## rhombohedral Tb₂OI₂ (R-3m, rhombohedral)
rev-vdW-DF2 results
remark: 4f levels left out
theoretical bandgap: 0.00 eV

## orthorhombic Ni₂MnY₂ (Cmce, orthorhombic)
r2SCAN results
total magnetic moment per atom: 0.00 Bohr magnetons per atom

## tetragonal chromium disulfide (I-42d, tetragonal)
r2SCAN+rVV10 results
shear modulus μ: 12 GPa
Young's modulus (Y): 31 GPa

## monoclinic VNb₂O₇ (C2/c, monoclinic)
r2SCAN+U+rVV10 results
ρ: 5.19 g/cm3
E_compound − E_competing phases: 36 meV/atom

## cubic TaTiBaNaO₆ (F-43m, cubic)
HSE06 results
theoretical bandgap: 3.37 eV

## triclinic Hf₂CuO₅ (P-1, triclinic)
r2SCAN results
volume: 11.2 Å^3/atom

## monoclinic ZrAlMnO₅ (Cc, monoclinic)
r2SCAN+U results
remark: the magnetic order is undecided
maximum on-site magnetic moment: 3.50 μB
net magnetization: 0.11 T
magnitude of the spin polarisation of the Fermi-level density of states: 37 %
min(E_non-FM) − EFM: -6 meV per magnetic atom

## Ti2SiN4 (C2/m)
r2SCAN results
total magnetic moment per atom: 0.00 Bohr magnetons per atom